We ran DFT (PBEsol) on ordered Mg₀.₂₅Cd₀.₇₅S₀.₂₅Se₀.₇₅ in P3m1, No. 156 (-1.5% biaxial strain in the (0001) plane) and found that its m_e* is 0.11 m_0.

We ran rev-vdW-DF2 on ordered In₀.₅Al₀.₅S in I4̄2d, No. 122 and found that its m_e* is 0.38 m_0.

When ordered Si₀.₃₇₅Ge₀.₆₂₅O₂ in P1, No. 1 (at 6 GPa) is calculated with r2SCAN meta-GGA, the m_e* is 0.45 m_0.

We ran DFT (PBEsol) on Pb₃Ge₅Se₂Te₆ in Cm, No. 8 (-1% uniaxial strain along [100]) (remark: doubtful: the gap is so narrow that the bands may be inverted) and found that its m_e* is 0.18 m_0.

When CsInAs in C2/m, No. 12 is calculated with TM, the m_e* is 0.34 m_0.

We ran HSE06+D3 on ZrSn₂S₄Se₂ in Cm, No. 8 (+2.4% uniaxial strain along [010], other dimensions held) and found that its m_e* is 0.71 m_0.

We ran DFT-LDA on Pb₄H₆Cl₁₀Si₄ in P1̄, No. 2 (-1.2% uniaxial strain along [100]) and found that its m_e* is 1.10 m_0.

We ran r2SCAN meta-GGA on ordered AgZnAl₀.₅Ga₀.₅Se₃ in P1, No. 1 and found that its m_e* is 0.13 m_0.

When ordered Ba₁.₅Sr₀.₅GeO₄ in Amm2, No. 38 (+1.5% shear strain between [100] and [010]) is calculated with BEEF-vdW, the m_e* is 0.43 m_0.

When Ca3MgMo4O16 in C2 (+4.5% shear strain between [001] and [010]) is calculated with DFT (PBEsol) (remark: doubtful), the m_e* is 7.19 m_0.

When cubic perovskite KMnCl₃ (at 4 GPa) is calculated with HSE06 hybrid DFT (remark: doubtful), the m_e* is 0.82 m_0.

We ran DFT (PBEsol) on Cu₄P₃S₄ in P1̄, No. 2 and found that its m_e* is 0.63 m_0.

When C₆H₆N₄O₂ in P1̄, No. 2 (-2% biaxial strain in the (100) plane) is calculated with r²SCAN+D3(BJ) (remark: doubtful), the m_e* is 3.26 m_0.

We ran HSEsol on C4H10Br2CuN10 in P-1 (at 4 GPa) (remark: doubtful) and found that its m_e* is 5.32 m_0.

We ran LAK on Y₃Al₃In₂N₈ in P2/m, No. 10 and found that its m_e* is 0.77 m_0.

We ran DFT-LDA on ScHfNO₂ in I2₁2₁2₁, No. 24 (+1% biaxial strain in the (001) plane) and found that its m_e* is 0.61 m_0.

When perovskite RbCaH₃ (+2.4% biaxial strain in the (001) plane) is calculated with TPSS, the m_e* is 0.52 m_0.

We ran r2SCAN meta-GGA on TlSbF₆ in R3̄, No. 148 (on the lattice of TlUF6) and found that its m_e* is 0.96 m_0.

We ran vdW-DF-cx on GeCO₄ in I4̄, No. 82 and found that its m_e* is 0.85 m_0.

When MgCdHgS₃ in C222₁, No. 20 is calculated with r2SCAN meta-GGA, the m_e* is 0.18 m_0.

When Sc2Zn2O5 in P-3m1 is calculated with AM05, the m_e* is 0.45 m_0.

When MgCu₂SiSe₄ in Pmn2₁, No. 31 is calculated with DFT (PBEsol), the m_e* is 0.12 m_0.

We ran r²SCAN+D3(BJ) on C₂HCl₅ in Pnma, No. 62 (+2.4% uniaxial strain along [001], other dimensions held) and found that its m_e* is 1.74 m_0.

When ordered Cd₂Ge₀.₅Si₀.₅O₄ in P2/m, No. 10 is calculated with MGGAC, the m_e* is 0.22 m_0.

We ran r2SCAN meta-GGA on ZrGeO₄ in Cmmm, No. 65 and found that its m_e* is 0.40 m_0.

When Sr₂PbB₃P₃O₁₅ in C2, No. 5 (+2% uniaxial strain along [100]) is calculated with r2SCAN meta-GGA (remark: doubtful), the m_e* is 2.76 m_0.

When ordered AuAlSe₀.₅S₁.₅ in C2, No. 5 is calculated with DFT (PBEsol) (remark: doubtful), the m_e* is 0.27 m_0.

When ordered GaI₀.₅Br₀.₅ in C2/m, No. 12 is calculated with rev-vdW-DF2, the m_e* is 0.11 m_0.

We ran LAK on C₆H₈Cl₂N₂Pt in P2/c, No. 13 and found that its m_e* is 1.42 m_0.

We ran DFT (PBEsol) on HgInN3O6 in R3 and found that its m_e* is 0.43 m_0.

We ran DFT (PBEsol) on Sb₄N₆Se in Pnnm, No. 58 (remark: doubtful: the gap is so narrow that the bands may be inverted) and found that its m_e* is 0.24 m_0.

When cubic K₂TeBr₆ in Fm3̄m, No. 225 (-2% uniaxial strain along [001]) is calculated with r2SCAN meta-GGA, the m_e* is 0.39 m_0.